First-principles data

Formula & System & Functional & Remark & Initial-state Bader charge of Ga (no core hole) [e] & Bader charge on Ga in the core-hole state, including the charge of the hole [e] \\
\hline
GaN(10-10), with one F on each top Ga and one H on each top N & surface Ga atom (bonded to 3 N, and to Cl of the adsorbate; 1.6 Å below the adsorbate-free surface's top heavy atom) beside reacted HfCl4 (turned into Cl4FHf (with F from the slab, on F and Ga)), adsorbate coverage of 1.01 per nm² & r2SCAN on r2SCAN+rVV10 geometries & other products may be lower & 1.62 & 1.94 \\
GaAs(110) (clean surface) & surface Ga atom (bonded to 3 As, and to O of the adsorbate; 0.5 Å below the adsorbate-free surface's top heavy atom) beside intact adsorbed H2O2, adsorbate coverage of 0.74 per nm² & r2SCAN on r2SCAN+rVV10 geometries & at best metastable, as a reacted form is lower & 0.83 & 0.79 \\